formula, space group, system, functional, result
Ti2SiMoC4, P3m1, "silicon-site lead (site 1 of 2), 1 in 6", GGA-PBEsol, density of states within about 0.4 eV of the Fermi level 0.380 states/eV per atom
Mo3Cr, P4/mmm, -, GGA-PBEsol, formation energy 0.06 eV/atom